Calculated properties

a mean-field microkinetic model on r2SCAN+rVV10//rev-vdW-DF2 (worse than guessing on published processes) predicts that the Ru(acac)2(CO)2/H2O thermal ALD process for Ru on Ru(10-11) (doses: 10 Pa for 2 s then 100 Pa for 10 s, with 5 s purges, acac: acetylacetonate) (remark: this model missed its lab check; the precursor already loosens a ligand as it lands; the model has no sink for the precursor's carbon, so any that stays limits growth; no growth of Ru, with solid C favoured; that may be false, as this functional puts deposition too far uphill) has a net Ru growth per cycle (100 °C) of 0.00 atoms/nm² and a net Ru growth per cycle (200 °C) of 0.047 atoms/nm².